Simulation summary

With r2SCAN, we obtain for Ni13Dy4C4 (Cmmm) a NN C–C separation of 1.36 angstrom, a minimum nickel–carbon bond distance d_min of 1.86 angstrom, a NN Ni–Ni separation of 2.39 angstrom and a minimum dysprosium–nickel bond distance d_min of 2.61 angstrom. Calculations on C13H15Cl2NO (P21) with r2SCAN+rVV10 yield a minimum hydrogen–nitrogen bond distance d_min of 1.02 angstrom, a minimum carbon–hydrogen bond distance d_min of 1.08 angstrom, a minimum carbon–oxygen bond distance d_min of 1.24 angstrom, a NN C–C separation of 1.39 angstrom and a minimum carbon–chlorine bond distance d_min of 1.76 angstrom. Calculations on Na7Y2P7O24 (P2/c) with r2SCAN yield a minimum phosphorus–oxygen bond distance d_min of 1.49 angstrom, a minimum yttrium–oxygen bond distance d_min of 2.18 angstrom and a minimum sodium–oxygen bond distance d_min of 2.26 angstrom. With r2SCAN, we obtain for Al2Au6Ge (C2/m) a minimum gold–aluminum bond distance d_min of 2.60 angstrom and a minimum gold–germanium bond distance d_min of 2.71 angstrom. With r2SCAN, we obtain for Hf2Pd2Sn (P4/mbm) a NN Pd–Pd separation of 2.71 angstrom, a minimum hafnium–palladium bond distance d_min of 2.73 angstrom and a minimum palladium–tin bond distance d_min of 2.91 angstrom. With r2SCAN, we obtain for Ru6MgSi5 (Immm) a minimum ruthenium–silicon bond distance d_min of 2.49 angstrom and a minimum magnesium–ruthenium bond distance d_min of 2.59 angstrom. With r2SCAN+rVV10, we obtain for RaGdCuSe3 (Cmcm) a minimum copper–selenium bond distance d_min of 2.46 angstrom, a minimum gadolinium–selenium bond distance d_min of 2.83 angstrom and a minimum radium–selenium bond distance d_min of 3.32 angstrom. Calculations on YNi4Cd (F-43m) with r2SCAN yield a NN Ni–Ni separation of 2.44 angstrom, a minimum nickel–cadmium bond distance d_min of 2.89 angstrom and a minimum yttrium–nickel bond distance d_min of 2.89 angstrom.